DFT results

DFT-r2SCAN run on Ti4Ta2Nb2Mo (P-1) finished: shear modulus = 48.8 GPa, Young modulus = 133 GPa, negative ratio of transverse to axial strain = 0.36, density = 8.91 g/cm3, modulus of hydrostatic compression = 156 GPa, Ranganathan–Ostoja-Starzewski anisotropy index = 0.19
r2SCAN+rVV10 run on C18H30O2 (P-1) finished: elastic modulus c11 = 15.9 GPa, elastic modulus c12 = 11.2 GPa, elastic modulus c13 = 5.7 GPa, elastic modulus c22 = 19.6 GPa, elastic modulus c23 = 5.5 GPa, elastic modulus c33 = 26.9 GPa
GW (G0W0 from r2SCAN) run on Zn3(AsO4)2·4H2O (P-1) finished: calculated minimum direct band gap = 6.49 eV, QP weight at the VBM = 0.78, quasiparticle residue at the bottom of the conduction band = 0.85, calculated energy gap including spin-orbit interaction = 6.35 eV, calculated minimum direct band gap with spin-orbit coupling = 6.49 eV
DFT-HSE06 run on Rb5LiSb2 (P63/mmc) finished: calculated energy band gap = 0.79 eV
DFT-r2SCAN run on Li2AcPuF8 (I-4) finished: local magnetic moment on Pu = 4.46 Bohr magnetons
DFT-r2SCAN run on Ba2Ag8Se7 (Pmn21) finished: electron effective mass = 0.33 mₑ
DFT-r2SCAN run on Mg3Pd4Zn (I4/mmm) finished: Im ε_inter at ħω = 0.5 eV = 27, Im ε_inter at ħω = 0.75 eV = 17, Im ε_inter at ħω = 1 eV = 12, Im ε_inter at ħω = 1.25 eV = 8.6, Im ε_inter at ħω = 1.5 eV = 7.5, Im ε_inter at ħω = 2 eV = 8.3
DFT-r2SCAN run on Bi3AsO7 (C2221) finished: occupation n_4p per As atom = 1.2, centroid of the occupied As 4p PDOS (E_VBM = 0) = -6.04 eV, occupation n_2p per O atom = 5.0, centroid of the occupied O 2p PDOS (E_VBM = 0) = -3.21 eV